In-Ga-Zn oxide (amorphous, 3:1:2 metal atomic ratio), In atom (bonded to 5 O; 3.55 Å from the defect) at interstitial H (charge +1; as a hydroxyl; nearest metals Zn at 2.3 Å, Zn at 2.3 Å, In at 2.6 Å, In at 2.9 Å and In at 3.0 Å) by LAK on r²SCAN geometries (remark: such values missed their lab check, which had only other elements; a learned potential made the glass; the sign means little, as η is near 1) -> C_Q(¹¹⁵In) 272 MHz
InGaZnO4 (amorphous, low density, 5.24 g/cm³), In atom (bonded to 6 O at 2.07 to 2.65 Å), defect-free, quenched sample 6 by r²SCAN (remark: such values missed their lab check, which had only other elements; a learned potential made the glass) -> C_Q(¹¹⁵In) 297 MHz, asymmetry η_Q of the quadrupole coupling tensor 0.62